With HSE06, we obtain for Rb3Tb2HoTe6 (C2/m) (remark: 4f levels left out) a theoretical band-gap energy of 1.94 eV.
With r2SCAN, we obtain for tetragonal La5AgSn2 (I4/mmm) a spectral extent of optical hyperbolicity of 0.00 eV and a mean ε2 over 800–2500 nm (interband only, no Drude term) of 41.
Calculations on tetragonal Nb4GaSb2 (I4/mcm) with r2SCAN yield an interband part of Im ε(ω) at a photon energy of 0.5 eV of 43, an interband part of Im ε(ω) at a photon energy of 0.75 eV of 35, an interband part of Im ε(ω) at a photon energy of 1 eV of 26, an interband part of Im ε(ω) at a photon energy of 1.25 eV of 28, an interband part of Im ε(ω) at a photon energy of 1.5 eV of 29 and an interband part of Im ε(ω) at a photon energy of 2 eV of 24.
With r2SCAN, we obtain for La8Co3Ru (Cm) a cell volume per atom of 32.9 A^3/atom.
Calculations on tetragonal Mn2NiGe (P4/mmm) with r2SCAN yield a fractional change in magnetic moment per fractional change in volume of 0.78 and a bulk modulus of elasticity of 116 GPa.
With HSE06, we obtain for ilmenite-type manganese metagermanate (R-3) a theoretical smallest valence-to-conduction band separation at the same k-point of 3.66 eV.
With r2SCAN+U, we obtain for monoclinic KFeTc2O8 (C2/m) an electron occupation of the 3p subshell per potassium atom of 6.0, a potassium 3p band centre (filled states only, Fermi level at zero) of -14.13 eV, an electron occupation of the 3d subshell per iron atom of 6.1, an iron 3d band centre (filled states only, Fermi level at zero) of -4.64 eV, an electron occupation of the 4d subshell per technetium atom of 4.3 and a technetium 4d band centre (filled states only, Fermi level at zero) of -7.31 eV.
Calculations on orthorhombic HgBeSe2 (Pna2_1) with r2SCAN yield an electron occupation of the 5d subshell per mercury atom of 10, a centroid of the occupied Hg 5d PDOS (E_VBM = 0) of -6.44 eV, an electron occupation of the 4p subshell per selenium atom of 4.7 and a centroid of the occupied Se 4p PDOS (E_VBM = 0) of -2.53 eV.
Calculations on tetragonal Y2AuAl (P4/mmm) with r2SCAN yield a bare plasma frequency ω_pl of 4.22 eV, a Fermi velocity v_F (rms) of 5.89 ×10⁵ m/s, a ρ·λ of 17.0 ×10⁻¹⁶ Ω m², a smallest principal plasma frequency of 4.02 eV, an ω_p,max of 4.60 eV and a ρ × λ (best axis) of 13.9 ×10⁻¹⁶ Ω m².
With r2SCAN+rVV10, we obtain for La2Pd2Bi (P4/mbm) a single-crystal elastic constant C11 of 118 GPa, a single-crystal elastic constant C12 of 54.2 GPa, a single-crystal elastic constant C13 of 66.5 GPa, a single-crystal elastic constant C33 of 116 GPa, a single-crystal elastic constant C44 of 17.2 GPa and a single-crystal elastic constant C66 of 24.3 GPa.
With r2SCAN, we obtain for FeCoNi2 (Cmmm) a Fe–Co nearest-neighbor distance of 2.47 angstrom and a closest Ni–Ni contact distance of 2.47 angstrom.
Calculations on rhombohedral SrNi2(PO4)2 (R-3) with r2SCAN+U yield a magnetization M of 0.00 Bohr magnetons per atom.